Computed values

HSE06 on r2SCAN geometries gives an O atom (bonded to 4 In; 2.76 Å from the defect) at an O vacancy with one H 2.4 Å away (charge -1; as H on metal; the missing O was bonded to 1 In and 2 Zn; the metals nearest to the vacant site are Zn at 1.5 Å, Zn at 1.6 Å, In at 2.4 Å, Zn at 2.8 Å and Zn at 2.9 Å) in amorphous In-Ga-Zn oxide (In:Ga:Zn = 5:1:6) (remark: such values missed their lab check; a learned potential made the glass; it may ionize in a larger cell; metals trap two of the electrons, and in HSE06 such forms are almost never as stable as charge +1) a C_Q(¹⁷O) of -1.85 MHz. r2SCAN+rVV10 gives the band of the antisymmetric Ru-C stretch of C bonded to O and Ru (mixed with the skeletal bend at C bonded to three C and Ru; one mode per cell) at the reacting site after the step Ru(dmbd)(CO)3 → Ru(dmbd)(CO)2* + CO (dmbd = 2,3-dimethylbutadiene) on β-Si3N4(0001) with 6.0 NH2 and 6.0 NH per nm² (1.5 nm² cell) (remark: the product may have lower forms; less sure, as it couples to atoms that were held) a contribution of the assigned motion to the band of 40 %. HSE06 gives the ($\mathrm{V_{O}}$ + $\mathrm{Al_{Ti}}$) complex in tetragonal strontium titanium oxide (charge +2, spin 1/2, on the O site with 4 Sr and 2 Ti at a mean 2.49 Å, about C1 symmetry, nucleus: O with 1 Al at 1.85 Å, 1 Ti at 1.93 Å and 3 Sr at 2.74 to 2.85 Å, 2.64 Å from the atom with the most spin, mean of 2 alike) (remark: some of the distortion may be the host's own) a ¹⁷O isotropic hyperfine coupling constant of -0.96 MHz, a ¹⁷O anisotropic hfi parameter (A∥ − a)/2 of -2.52 MHz, a ¹⁷O nuclear quadrupole coupling e²Qq/h of -1.66 MHz, a quadrupolar asymmetry parameter η$_Q$ of 0.55, a Voronoi spin population of the atom of 0.012 electrons and a l = 1 component of the spin population in the atom's PAW sphere of 0.012 electrons. LAK on r2SCAN geometries gives an O atom (neighbours In at 2.11 Å (which has 4 O), In at 2.11 Å (5 O), In at 2.24 Å (5 O); 2.19 Å from the defect) at an O vacancy with one H 3.5 Å away (charge 0; as H on metal; the missing O was bonded to 2 In, 1 Ga and 1 Zn; the metals nearest to the vacant site are Zn at 1.9 Å, In at 1.9 Å, Zn at 2.7 Å, In at 2.7 Å and In at 3.5 Å) in amorphous In-Ga-Zn oxide (In:Ga:Zn = 4:1:1) (remark: a learned potential made the glass; it may ionize in a larger cell; this form is never the stable one in HSE06) an integrated s spin density within the atom's PAW sphere of 0.007 electrons and a p contribution to the atom's net spin in its projector augmented-wave (PAW) sphere of 0.095 electrons. PBEsol gives randomly located zirconium vacancy defects (V_Zr) in cubic intermetallic Zr$_3$Al in Pm$\bar{3}$m (Zr-site fraction 8%, overall site fraction 5.8/100) a r.m.s. atomic displacement √⟨u²⟩ relative to the lattice sites of 0.14 Å and an ε₁,max over all cells, relative to the perfect crystal at equal volume, ±2 points of 1.1 %. HSE06 predicts that the point defect $\mathrm{Nb_{Ga}}$ in wurtzite gallium(III) nitride (most stable configuration of each charge state) (remark: not checked against measurements) has a change in defect formation energy at -1.5% volumetric strain under hydrostatic deformation, charge state +1, Fermi level at the VBM of 111 meV, a change in defect formation energy at +1.5% volumetric strain under hydrostatic deformation, charge state +1, Fermi level at the VBM of -106 meV, a change in defect formation energy at -2% biaxial strain in the (001) plane for charge state +1, with the Fermi level at the VBM of 363 meV, a change in defect formation energy at +2% biaxial strain in the (001) plane for charge state +1, with the Fermi level at the VBM of -228 meV, a ΔE$_{form}$ (-1% strain, uniaxial stress ∥ [100], q = +1, E$_F$ at VBM, most stable orientation) of 81 meV and a ΔE$_{form}$ (+1% strain, uniaxial stress ∥ [100], q = +1, E$_F$ at VBM, most stable orientation) of -43 meV. transition-state theory with Eckart tunneling on ωB97M-V//ωB97X-D3(BJ) predicts that the gas-phase reaction Mo(MeCp)(CO)(NO) + SiF(OH)(OSiH3)2 → MoH(OSiF(OSiH3)2)(MeCp)(CO)(NO) (second reactant: a molecular model of a silanol beside a fluoride; surface modeled: silica) (remark: not checked against measurements; overstated, as the saddle lies below the reactants) has a log₁₀ reaction probability per collision (100 °C, high-pressure limit) of -4.6, a log₁₀ reaction probability per collision (200 °C, high-pressure limit) of -5.4, a log₁₀ reaction probability per collision (300 °C, high-pressure limit) of -5.9 and a log₁₀ reaction probability per collision (400 °C, high-pressure limit) of -6.3. ωB97M-V//r2SCAN+rVV10 gives GaMe3 adsorbed on AlN(0001), with three F for every four top Al atoms (adsorbed without dissociation, 1.00/nm²) (remark: not checked against measurements; the slab has an unscreened polarization field; at best metastable, as a reacted form is lower in r2SCAN+rVV10; a bond of the surface opens) a binding energy to the surface (negative if bound) of -2.14 eV. harmonic transition-state theory on RPBE//rev-vdW-DF2 predicts that the splitting of surface-bound CH$_3$CH$_2$I into surface-bound CH$_3$CHI and H on the iridium (111) surface already carrying 1.9 ethylcyclopentadienyl ligands per square nanometer (1.61 nm² surface supercell) (remark: may be too fast, as any rise to the separated fragments isn't counted; a reactant or product has no intact minimum) has a log10 of the forward rate constant in s⁻¹ at 200 °C of -4.5, a log10 of the forward rate constant in s⁻¹ at 300 °C of -1.6 and a log10 of the forward rate constant in s⁻¹ at 400 °C of 0.5. RPBE//r2SCAN+rVV10 predicts that the etch step CHF3(g) → CF2 (near the surface, with no covalent bond to it) + F (on 2 Zr) + H (on 1 O) (CHF3 breaking its C-F bond) on clean monoclinic ZrO$_2$(001) surface (surface unit cell of 1.07 nm²) (remark: not checked against measurements; other bonds change too; the surface is metastable, as it has a lower form) has an intrinsic activation energy (relative to the adsorbed reactant) of 0.86 eV, a transition-state energy relative to the separated reactants of 1.00 eV, an activation barrier in the reverse direction of 0.59 eV and an overall barrier (largest rise from any state to a later one) of 1.00 eV. HSE06 on r2SCAN geometries predicts that an O atom (bonded to 1 In, 1 Ga and 1 Zn at 1.84 to 2.12 Å) in amorphous In-Ga-Zn oxide (In:Ga:Zn = 2:1:3) (defect-free, quenched sample 7) (remark: such values missed their lab check; a learned potential made the glass) has a C_Q(¹⁷O) of 5.10 MHz. PBEsol gives the band of the Ru-C stretch of CH bonded to two C and Ru (one mode per cell) at the reacting site before the step O-Ru(C5H5)* + H2O → O-Ru(OH)* + CpH (earlier: RuCp2 binds at O-H and loses Cp as CpH) on α-cristobalite SiO2(101) with 4.9 single silanols per nm² (1.6 nm² cell) (remark: not checked against measurements; less sure, as it couples to atoms that were held) an infrared intensity per cell for polarization perpendicular to the surface of 0.5 km/mol. r2SCAN+rVV10 on r2SCAN geometries predicts that the recoil ejection of F from the surface of rearranged amorphous Al$_2$O$_3$ with OH, then modified by adding 0.9 HF per nm² (T = 0 K, cell area A = 1.11 nm², outward recoil ⊥ surface, F bound to 1 surface Al, height −0.72 Å relative to the topmost atom) (remark: not checked against measurements; a learned potential made the glass) has an E$_{removal}$ (neutral F to infinite separation, unrelaxed) of 7.18 eV. r2SCAN gives a Ga atom (bonded to 4 O; 3.14 Å from the defect) at an O vacancy with one H 2.2 Å away (charge -1; as H on metal; the missing O was bonded to 2 Ga and 1 Zn; the metals nearest to the vacant site are Ga at 1.6 Å, Ga at 1.7 Å, Zn at 2.4 Å, Ga at 3.0 Å and Ga at 3.1 Å) in amorphous Ga-Zn-O with Ga:Zn = 5:1 (remark: not checked against measurements; a learned potential made the glass; metals trap two of the electrons; without the cell's charged background, about 0.2 eV higher per unit of positive charge; with the core hole its sign may differ) an initial-state chemical shift of the Ga 1s binding energy from its mean in the defect-free film of -0.10 eV and an initial-state ΔBE(Ga 1s) vs. the same atom without the defect of 0.00 eV. PBEsol gives sulfur atoms randomly occupying ruthenium lattice sites in hexagonal ruthenium metal (Ru) in P6$_3$/mmc (concentration of 6.2 per 100 host sites) a r.m.s. atomic displacement √⟨u²⟩ relative to the lattice sites of 0.13 Å and an ε₁,max over all cells, relative to the perfect crystal at equal volume, ±2 points of 0.2 %. r2SCAN gives the point defect $\mathrm{C_{i}}$ in hexagonal niobium disilicide (NbSi$_2$) in P6$_2$22 (C at its preferred site, with 4 Si in its coordination shell) (remark: rough, from a coarse k-mesh) a defect relaxation volume of 3.6 Å^3. TASK gives interstitial O near the interface of amorphous HfO2 on monolayer WSe2 (0.2 Å into the monolayer WSe2 from interface 1, bonded to 1 Hf + 1 Se at charge 0, bonded to 3 Hf at charge -2) (remark: one site in one model; one charge is only metastable; the defect moves or rebonds away from this site; not converged with the cell's size; its depth differs with its charge; the same calculation in HSE06 missed its lab check) a defect level (0/-2) above the valence band edge of monolayer WSe$_2$ of -0.28 eV and a defect level (-1/-2) above the valence band edge of monolayer WSe$_2$ of -1.88 eV. DD-PBE0 on HSE06 geometries predicts that the ($\mathrm{N_{C}}$ + $\mathrm{Mg_{C}}$) complex in diamond (carbon) (charge +1, spin 1, about C3v symmetry, nucleus: Mg with 1 N at 1.80 Å and 11 C at 1.87 to 2.55 Å, part of the defect, 1.87 Å from the atom with the most spin) (remark: the isotropic part lacks core polarization) has an isotropic hyperfine constant a(²⁵Mg) of 12.5 MHz and a ²⁵Mg axial hyperfine parameter b (A∥ = a + 2b) of 3.59 MHz. r2SCAN predicts that a Zn atom (bonded to 4 O; 2.43 Å from the defect) at an O vacancy holding one H (charge -1; as H on metal; the missing O was bonded to 2 In, 1 Ga and 1 Zn; nearest metals In at 1.7 Å, Ga at 2.0 Å, In at 2.4 Å, Zn at 2.7 Å and Zn at 3.4 Å) in amorphous InGaZnO$_4$ with a low mass density of 4.75 g cm⁻³ (remark: not checked against measurements; a learned potential made the glass; it may ionize in a larger cell; metals trap two of the electrons, and in HSE06 such forms are almost never as stable as charge +1; without the cell's charged background, about 0.2 eV higher per unit of positive charge; with the core hole its sign may differ) has an initial-state chemical shift of the Zn 1s binding energy from its mean in the defect-free film of 0.01 eV and an initial-state ΔBE(Zn 1s) vs. the same atom without the defect of 0.15 eV. r2SCAN+rVV10 predicts that a freestanding (001)-oriented film of TiO$_2$ in the α-PbO$_2$ structure (Pbcn, 6 cation layers thick) (2 HF adsorbed per side per 50 Å², (2×1) surface unit cell, indices of the 4.5 × 5.5 × 4.9 Å bulk cell) (remark: not checked against measurements) has a vertical distance from cation layer 1 to cation layer 2, counted from the surface and averaged over the upper and lower faces of 2.448 Å, a vertical distance from cation layer 2 to cation layer 3, counted from the surface and averaged over the upper and lower faces of 2.464 Å and a vertical distance from cation layer 3 to cation layer 4, counted from the surface and averaged over the upper and lower faces of 2.426 Å. LDA on r2SCAN+rVV10 geometries gives a Pca2_1 HfO$_2$ (111) slab in vacuum (10 cation layers) (polar along c, added OH⁻/H⁺ ion pairs at 1 per 45 Å² cell, anion on the positive face and cation on the negative) (remark: not checked against measurements) a surface energy γ (mean of both faces, relative to the crystal and free H2O at 0 K) of 1.2 J/m2, a formation energy relative to monoclinic P21/c bulk and gas-phase H$_2$O at 0 K of 212.8 meV per cation, a ΔE$_{bulk}$ of the parent phase relative to the m-phase (P21/c) of 48.6 meV per cation and an E$_{ads}$ per charge pair put on the faces of the bare film by taking up H$_2$O (negative if favourable) of -3.879 eV. r2SCAN on HSE06 geometries predicts that the ($\mathrm{V_{O}}$ + $\mathrm{F_{O}}$) complex in α-quartz germanium oxide in P3$_1$21 (charge 0, spin 1/2, about C1 symmetry, nucleus: Ge with 3 O at 1.78 to 1.79 Å, with the most spin) (remark: this charge is never the stable one; the isotropic part lacks core polarization) has an isotropic component of the germanium-73 hyperfine tensor of -531 MHz and a ⁷³Ge dipolar hyperfine constant T (A∥ = a$_{iso}$ + 2T) of -11.5 MHz. transition-state theory on r2SCAN+rVV10 predicts that a single Hf adatom at a close-packed step of Mo(110) (remark: this method missed its lab check on barriers; the program warned about an electronic state; the slab's magnetism may be an artefact) has a per-path rate constant for adatom hopping on the terrace at 25 °C of 1.1e+06 s⁻¹, a per-path rate constant for adatom hopping on the terrace at 100 °C of 1.9e+07 s⁻¹, a per-path rate constant for adatom hopping on the terrace at 250 °C of 4.5e+08 s⁻¹ and a per-path rate constant for adatom hopping on the terrace at 400 °C of 2.6e+09 s⁻¹. r2SCAN gives the ($\mathrm{N_{O}}$ + $\mathrm{Mg_{In}}$) complex in c-indium sesquioxide (most stable configuration of each charge state) (remark: not checked against measurements) a relaxation volume at charge +2, Fermi level at the top of the valence band of 4.4 Å^3 and a relaxation volume ΔV$_{rel}$ of the +2 charge state, Fermi energy at the conduction band edge of 15.2 Å^3. PBE0-D3(BJ)/SMD//B3LYP-D4 predicts that the aqueous cleavage of the Ge-Ge bond of Ge(GeH3)2(OH)-GeH3 (a cluster model of germanium) by HF2⁻ with NH4⁺ (3 further explicit waters, etchant at 1 mol/L, its parts already together, an alternative to the lowest path found, associative path) (remark: this method missed its lab check; rough, as a constrained structure stands in for a saddle; ωB97M-V's barriers for Ge and SiGe are far above those from measured etch rates) has an effective activation Gibbs energy at 25 °C (maximum rise above the lowest preceding minimum, reactants included) of 142.9 kJ mol⁻¹. HSE06 gives Bi on Si's site next to a vacancy of Si in diamond cubic Si in Fd-3m (charge +1, spin 1, about Cs symmetry, nucleus: Si with 3 Si at 2.34 to 2.37 Å and 1 Bi at 2.77 Å, 4.52 Å from the atom with the most spin) (remark: the ground state is unsure; rough, as it's sensitive to the k-mesh; the isotropic part lacks core polarization) an A$_{iso}$(²⁹Si) of -3.62 MHz and an anisotropic HF interaction constant b for ²⁹Si (defined by A∥ = a + 2b) of -1.63 MHz. r2SCAN predicts that a Si vacancy near the interface of SiO2 on Si(111) (1.5 Å into the Si from interface 2, at a site bonded to 4 Si) (remark: one site in one model; one charge is only metastable; a nearby site is lower; a lower state of another sort isn't counted; includes a wider rearrangement of the stack; the carrier is trapped on other atoms nearby; the same calculation in HSE06 missed its lab check) has a (-1/-2) charge transition level above the Si VBM of 1.41 eV. PBE0-D3(BJ)//ωB97X-D3(BJ) predicts that gaseous Co(NO) (name: nitrosylcobalt) (remark: the double hybrid and the other functionals disagree; a ground state's spin is unsure; lacks the spin-orbit correction) has a vertical ionisation energy (VIE) of 7.44 eV. RPBE//r2SCAN+rVV10 gives the reaction Bi (adatom) + Si (top layer) → Bi (top layer) + Si (adatom) (an adatom's exchange into the top layer) on 2×1-reconstructed clean Si(001) surface at −3.0% biaxial in-plane strain (surface cell area 2.22 nm²) (remark: not checked against measurements) an activation energy barrier (E$_a$) of 1.32 eV and a ΔE‡_rev of 1.15 eV. r2SCAN+rVV10 gives iron atom replacing tellurium in a free-standing 2H-MoTe$_2$ monolayer (remark: not checked against measurements) an E$_f$(q=0) relative to bcc Fe and solid Te of 3.18 eV. r2SCAN predicts that Al$_2$SSe$_2$ monolayer, α-In$_2$Se$_3$ structure, sulfur-aluminum-selenium-aluminum-selenium from the bottom (reference: polar form with bottom tetrahedral metal, AbCaB configuration with both cations octahedral and the middle anion centred, at the polar form's lattice constant) (remark: not checked against measurements) has a ΔE$_{tot}$ w.r.t. the polar polymorph of 265.51 meV per 5-atom cell. r2SCAN ΔSCF on r2SCAN+rVV10 geometries predicts that an F atom (bonded to 3 Cu of the surface; one of 3 alike) of reacted BrF3 (split into Br (on Cu) and 3 × F (on Cu)) on bare Cu(111) (coverage 1.14 per nm²) (remark: not checked against measurements; other products may be lower) has a ΔE$_B$(F 1s) + Φ(adsorbate-free surface), relative to the average over 3 F bonded to Br in gaseous BrF$_3$ of -4.70 eV, an initial-state part of the F 1s shift (relative to F bonded to Br in gaseous BrF3, a mean over 3 such atoms, after adding the adsorbate-free surface's work function) of -1.63 eV and a final-state (screening) part of the F 1s shift (relative to F bonded to Br in gaseous BrF3, a mean over 3 such atoms, after adding the adsorbate-free surface's work function) of -3.07 eV.